Computed values

Formula  Space group  System  Method  Result
BaAu2P4  Fddd, orthorhombic  (010) plane strained biaxially by +1%  HSE06  calculated Eg^dir 1.141 eV; E(ε) − E(0) 0.699 meV/atom; half-trace of the in-plane stress tensor (compression negative) 0.477 GPa
La3GaO6  Cmc21, orthorhombic  at a pressure of 12 GPa  LDA  calculated Eg^dir 4.030 eV
CsAlTe2  I4/mcm, tetragonal  -  PBEsol  calculated Eg^dir 2.065 eV
AuNO3  R-3c  -  HSE12s  calculated Eg^dir 1.860 eV